Pb5S2Se2Te [R3m] (+1% uniaxial strain along [0001]) was studied in r2SCAN meta-GGA, where its volume equals 29 Å³/atom.
Ag$_{2}$CdSiTe$_{4}$ [I$\bar{4}$2m, tetragonal] was studied in r2SCAN+rVV10, where its volume equals 31 Å³/atom.